[r²SCAN ΔSCF on HSE06 geometries] SiO2/Si(110) interface, O atom (bonded to 2 Si at 1.61 to 1.67 Å with an angle of 137°; 3.3 Å from the defect's centre; 0.4 Å into the amorphous SiO2 from the interface) at a Si dangling bond (backed by three Si, a centre of the Pb family) (charge -1; 0.6 Å into the Si from the interface) in a stack (remark: atoms' shifts narrowly missed their lab check; one small model of the interface): core-level O 1s binding-energy shift (relative to the mean line inside the amorphous SiO2 without the defect) = -1.57 eV